DFT results

| Compound | Symmetry | System | Theory | Remark | Result |
|---|---|---|---|---|---|
| Zn₂As₂O₇ | C2/m | - | PBE0@PBE | - | calculated band gap 4.43 eV |
| PbCdS₂ | P3m1 | - | WC | - | orientationally averaged effective hole mass (harmonic average) 0.769 mₑ |
| TaMn₆Al₃As₃ | P6̄m2 | - | DFT-PBEsol | - | electronic DOS in a window of about ±0.4 eV centered on the Fermi energy 0.677 states/eV per atom; spin polarization near the Fermi level 6.53 %; largest local spin magnetic moment μ_spin 1.950 μ_B |
| Ti₂SiGe | Pmmm | +4.5% shear strain between [010] and [001] | DFT-PBEsol | - | calculated band gap 0.00 eV |
| TaVC₂ | P6̄m2 | at 3 GPa | PBEsol+SOC | - | density of states at the Fermi level 0.407 states/eV per atom; average Fermi velocity 4.403 10⁵ m/s |
| LaB12Pb | P4/mmm | +2% biaxial strain in the (001) plane | PET-MAD-S 1.6 (machine-learned potential) | - | V/N 10.8 Å^3/atom |
| GaBNP | P3m1 | at 5 GPa | DFT-PBE | without LO-TO splitting | highest-frequency Γ mode without LO–TO splitting 887 cm-1 |
| klockmannite CuSe | - | - | revPBE+SOC | - | calculated band gap 0.00 eV |
| LaRu₃SiSb | P6̄m2 | +1.6% uniaxial strain along [1-100], other dimensions held | DFT-PBEsol | - | calculated band gap 0.00 eV |
| MgCdZn₆O₈ | Cm | +1% biaxial strain in the (001) plane | MACE-MPA-0 (machine-learned potential) | - | energy difference ΔE with respect to the unstrained lattice 1.232 meV/atom; mean biaxial stress (tension positive) 1.539 GPa |
| HgCd₄Te₅ | I4̄ | on the lattice of HgZn4Te5 | DFT-PBE | - | orientationally averaged effective hole mass (harmonic average) 0.155 mₑ |
| InI | - | sheet, -1.6% biaxial strain in its plane | DFT-PBEsol | - | valence band maximum below the vacuum level 4.63 eV |